Simulation summary

Crystal, Symmetry, observed, Functional, Remark, Result
TlCo2SbO6, C2/m, -, r²SCAN+rVV10, -, ΔH_f -1.35 eV per atom
CsPaTe₃, I4/mcm, -, r²SCAN+rVV10, -, atomic volume 41.3 Å^3/atom
ferroelectric lithium niobate, -, "formation enthalpy = -1365.2 kJ/mol (hexagonal, 298 K)", HSE, -, ΔH_f -2.66 eV per atom
Ag₇V₂O₂Br₉, Immm, -, r²SCAN+U+rVV10, -, atomic volume 21.8 Å^3/atom
U3N2Se2, R-3m, -, GGA-PBE, -, magnetization M 0.08 μ_B/atom
Cs₂SrICl₃, Pbcm, -, r²SCAN+rVV10, -, theoretical direct band gap 4.63 eV
Na₄NiFe₃O₈, C2/m, -, r²SCAN, -, ρ 4.47 g cm⁻³; energy relative to the most stable decomposition products 52 meV per atom; cohesive energy (E_coh) 4.50 eV per atom
CsAuTe, Pmma, -, HSE, -, theoretical band gap 1.84 eV
LaCoPH, P4/nmm, -, r²SCAN, the magnetic order is undecided, maximum local magnetic moment 0.72 μ_B; saturation magnetisation μ_0M_s 0.12 T; modulus of the electron spin polarization P(E_F) 5 %; energy of the lowest non-ferromagnetic order relative to the ferromagnetic state 1 meV per magnetic atom
Ba₂Mn₂SnP₄, P-4m2, -, r²SCAN, -, maximum local magnetic moment 3.69 μ_B; saturation magnetisation μ_0M_s 0.00 T; energy of the lowest non-ferromagnetic order relative to the ferromagnetic state -518 meV per magnetic atom
VCoB₈, P2/m, -, r²SCAN, -, ΔH_f -0.22 eV per atom
K4PdS3, Immm, -, optB86b-vdW, -, atomic volume 25.9 Å^3/atom